{"compound": "Ta6Ru5Rh", "space_group": "C2/m", "method": "r2SCAN meta-GGA", "mean Ta Bader volume [Å³]": 13.6, "mean Ru Bader volume [Å³]": 17.9, "mean Rh Bader volume [Å³]": 18.2}